Computed values

| Compound | Space group | System | Theory | Remark | Effective energy of formation of the defect at 300 °C, stoichiometric crystal [eV] |
|---|---|---|---|---|---|
| tetragonal tungsten silicide | I4/mmm, No. 139 | W–Si vacancy pair | RPBE | the same calculation in r2SCAN missed its lab check on diffusion in compounds; uses lower magnetic states in which it wasn't relaxed; may not be converged with the cell's size | 3.12 |